Compound & Theory & Remark & Reaction energy with each species adsorbed separately [eV] \\
\hline
the reaction cyclo[C(CHC)CH(O)CHCHCH]* + O* → cyclo[C(CHC)CH(O)CHCCH]* + OH* on Rh(100) & RPBE//rev-vdW-DF2 & not checked against measurements & 0.51 \\